Simulation summary

compound  symmetry  case  functional  density of states within about 0.4 eV of the Fermi level [states/eV per atom]
BaMgAu₂Zn₂  No. 12  neutral Oᵢ center, 24-atom cell  MS-B86bl  0.364